DFT results

We ran r2SCAN+D3(BJ) on KAlTe2 in C2/c, monoclinic (remark: doubtful: it includes the strain energy of another functional's geometry) and found that its formation energy per atom is -0.92 eV/atom.
When SrMg2V2O8 in R3m, rhombohedral is calculated with PBEsol, the formation energy per atom is -2.55 eV/atom.
We ran HSE12 on YBr3 in R-3, rhombohedral and found that its theoretical Eg^dir is 5.798 eV.
We ran r2SCAN on Ni6Ga2Cd in C2/m, monoclinic and found that its average DOS within approximately ±0.2 eV of the Fermi level is 0.874 states/eV per atom.